First-principles data

otherwise H-covered Si(110), band of the symmetric Si-Cl stretch of Cl bonded to Si (one mode per cell) at the reacting site after the step SiHCl3(g) → SiHCl2* + Cl* (at two bonded surface atoms (bare Ge and bare Ge)), 1.3 nm² cell by DFT (PBEsol) (remark: not checked against measurements; the product may have lower forms; rough, from few k-points) -> per-cell infrared absorption intensity summed over x and y in the surface plane 2.3 km/mol
(0001) surface of β-Si3N4 bearing 6.0 NH2 and 6.0 NH per square nanometer, band of the N-H stretch of weakly hydrogen-bonded NH bonded to two Si (2 modes per cell) at the reacting site after the step N-H* + N-Hf(NH2)3* → (N)2Hf(NH2)2* + NH3 (earlier: HfCl4 binds at N-H and loses Cl as HCl, then NH3 replaces the grafted group's Cl with NH2, releasing HCl (three times)), supercell cross-section 1.5 nm² by DFT (PBEsol) (remark: not checked against measurements; the product may have lower forms) -> infrared intensity I_⊥ (per cell, field perpendicular to the surface plane) 44 km/mol
(101) surface of α-cristobalite SiO2 with 4.9 Q³ silanols/nm², band of the O-H stretch of weakly hydrogen-bonded OH bonded to Si (the lower in wavenumber of 2 such; one mode per cell) at the reacting site before the step O-H* + InMe3 → O-InMe2* + CH4, supercell cross-section 1.6 nm² by rev-vdW-DF2 (remark: not checked against measurements) -> infrared intensity I_⊥ (per cell, field perpendicular to the surface plane) 17 km/mol
AlN(10-10), with one NH2 on each top Al and one H on each top N, band of the bend of NH bonded to Al and Hf (mixed with the antisymmetric Al-N stretch of NH bonded to three Al; the lower in wavenumber of 2 such; one mode per cell) at the reacting site before the step N-H* + N-Hf(NH2)3* → (N)2Hf(NH2)2* + NH3 (earlier: HfCl4 binds at N-H and loses Cl as HCl, then NH3 replaces the grafted group's Cl with NH2, releasing HCl (three times)), 0.9 nm² cell by rev-vdW-DF2 (remark: not checked against measurements; less sure, as it couples to atoms that were held) -> infrared intensity I_⊥ (per cell, field perpendicular to the surface plane) 1.5 km/mol
clean Rh(111), band of the C-O stretch of CO bonded to three Rh (one mode per cell) at the reacting site after the step CoCp(CO)2 → Co(C5H5)(CO)* + CO*, supercell cross-section 1.0 nm² by r2SCAN+rVV10 (remark: not checked against measurements; the product may have lower forms) -> infrared intensity I_⊥ (per cell, field perpendicular to the surface plane) 57 km/mol
hydroxylated monoclinic HfO2(-111) slab carrying 2.3 bridging and 2.3 terminal OH groups per square nanometer, band of the O-H stretch of hydrogen-bonded OH bonded to two Hf (the higher in wavenumber of 2 such; one mode per cell) at the reacting site after the step O-H* + MoOCl4 → O-MoOCl3* + HCl, supercell cross-section 1.3 nm² by DFT (PBEsol) (remark: not checked against measurements; other bonds also changed, which the equation doesn't show; the product may have lower forms) -> infrared intensity I_⊥ (per cell, field perpendicular to the surface plane) 21 km/mol
clean Ru(0001), band of the skeletal bend at Si bonded to three C and three Ru (mixed with the symmetric Ru-Si stretch of Si bonded to three C and three Ru; Ru-C stretch of CH3 bonded to Ru and Si; one mode per cell) at the reacting site before the step SiMe3* → SiMe2* + Me* (earlier: SiMe3(NMe2) dissociates at its bond to NMe2), supercell cross-section 1.0 nm² by r2SCAN+rVV10 (remark: not checked against measurements) -> infrared intensity I_⊥ (per cell, field perpendicular to the surface plane) 4.9 km/mol
hydroxylated α-Al2O3(0001), with 15.3 bridging OH per nm², band of the symmetric Al-O stretch of O bonded to three Al (mixed with the rock of CH3 bonded to Al; one mode per cell) at the reacting site after the step O-SiMe3* + AlMe3 → O-AlMe2* + SiMe4 (earlier: SiMe3(NMe2) binds at O-H and loses NMe2 as HNMe2), 1.4 nm² cell by DFT (PBEsol) (remark: not checked against measurements; the product may have lower forms; less sure, as it couples to atoms that were held) -> infrared intensity I_⊥ (per cell, field perpendicular to the surface plane) 1.0 km/mol